Computed values

crystal	space group	system	theory	result
Mo (molybdenum)	Im-3m	ordered alloy with Hf substituting for 1 of 16 Mo atoms, neutral Mo15Hf supercell, space group Pm-3m, uniaxial tension along [100], transverse stresses relaxed	PBEsol	σ_true at 1% tensile strain 3.59 GPa; σ_true at 2.5% tensile strain 8.67 GPa; σ_true at 5% tensile strain 16.3 GPa; σ_true at 7.5% tensile strain 22.5 GPa; σ_true at 10% tensile strain 26.8 GPa; σ_true at 11.2% tensile strain 27.8 GPa
WS2	P63/mmc	2H polytype, in tension along [2-1-10], other stresses relaxed	rev-vdW-DF2	σ_true at 1% tensile strain 2.20 GPa; σ_true at 2.5% tensile strain 5.19 GPa; σ_true at 5% tensile strain 9.34 GPa; σ_true at 7.5% tensile strain 12.7 GPa; σ_true at 10% tensile strain 15.2 GPa; σ_true at 12.5% tensile strain 17.1 GPa